1. bare Cu(111), reaction [C6H6N]* + Hf(NO3)4 → NO3* + [C6H6N]Hf(NO3)3 at a full inhibitor layer of aniline (bound by aniline → C6H6N* + ½ H2; 5.4 per nm²), less one molecule per cell,, 1.48 nm² cell: r2SCAN+rVV10 (remark: a surface atom is drawn up, over an unknown barrier; an unconfirmed saddle) q_Bader of the reacting Cu atom at the transition state 0.63 e, q_Bader of the reacting N atom at the transition state -1.23 e, q_Bader of the reacting Hf atom at the transition state 2.62 e